Calculated properties

* SrNbNO2 (P4mm), Si substituting for N, 1 in 8: DFT (r2SCAN) (remark: doubtful) cell spin magnetic moment 0.333 μB, maximum spin magnetic moment on a single atom 0.098 μB
* Ti2VO5 (No. 15), substitutional Hf impurity at the Ti site, 1 out of 8: DFT (PBEsol) (remark: doubtful: it relaxed to a cell whose proportions differ from the given one's by over 8%) cell spin magnetic moment 9.884 μB, maximum spin magnetic moment on a single atom 1.630 μB
* Mg2Zn6S7Se (Pm), As substituting for S (site 1 of 7), 1 in 14: DFT (PBEsol) (remark: doubtful) cell spin magnetic moment 0.333 μB, maximum spin magnetic moment on a single atom 0.106 μB
* LiLaC2N4 (No. 11), substitutional Cd impurity at the Li site, 1 out of 4: hybrid DFT (HSE06) (remark: doubtful) cell spin magnetic moment 0.500 μB, maximum spin magnetic moment on a single atom 0.102 μB
* Ga2AlBN4 (No. 111), neutral vacant Ga site, cell size N_atoms = 32: vdW-DF-cx cell spin magnetic moment 3 μB, maximum spin magnetic moment on a single atom 0.428 μB
* ordered MoS0.6Se1.4 (No. 8), neutral vacant Mo site (site 5 of 5), cell size N_atoms = 45: rVV10 (remark: doubtful: the moment doesn't fit the electron count, so bands are partly filled on this k-mesh) cell spin magnetic moment 0.999 μB, maximum spin magnetic moment on a single atom 0.149 μB
* Fr2TlTaO4 (No. 44), neutral vacant Tl site, cell size N_atoms = 32: DFT-LDA cell spin magnetic moment 1 μB, maximum spin magnetic moment on a single atom 0.279 μB
* Al4CO4 (Cmc21), Pb substituting for Al (site 3 of 3), 12.5% Pb: DFT (r2SCAN) cell spin magnetic moment 1 μB, maximum spin magnetic moment on a single atom 0.381 μB
* ZnTe, substitutional Ni impurity at the Zn site, 1 out of 27: r²SCAN+rVV10 cell spin magnetic moment 2 μB, maximum spin magnetic moment on a single atom 1.129 μB
* Ba2ZrPdO6 (No. 225), neutral vacant Zr site, cell size N_atoms = 40: revTPSS cell spin magnetic moment 4 μB, maximum spin magnetic moment on a single atom 0.377 μB
* Se2S (No. 4), substitutional Sb impurity at the Se site (site 2 of 2), 1 out of 24: r²SCAN+D3(BJ) cell spin magnetic moment 1 μB, maximum spin magnetic moment on a single atom 0.290 μB
* Hf4S2Se5Te (Pm), Br substituting for Se (site 5 of 5), 1 in 10: MS0 (remark: doubtful) cell spin magnetic moment 0.055 μB, maximum spin magnetic moment on a single atom 0.014 μB
* Li3NbO4 (I-43m), Al substituting for Nb, 1 in 4: DFT-LDA cell spin magnetic moment 2 μB, maximum spin magnetic moment on a single atom 0.530 μB
* TiBi2FeO6 (No. 146), neutral vacant Bi site (site 1 of 2), cell size N_atoms = 30: DFT-LDA cell spin magnetic moment 15 μB, maximum spin magnetic moment on a single atom 4.073 μB
* ZnAl2Se4 (P-42m), Ga substituting for Zn, 1 in 8: WC (remark: doubtful) cell spin magnetic moment 0.500 μB, maximum spin magnetic moment on a single atom 0.107 μB
* Ir7Co (No. 225), substitutional Pd impurity at the Co site, 1 out of 4: hybrid DFT (HSE06) (remark: doubtful) cell spin magnetic moment 10.95 μB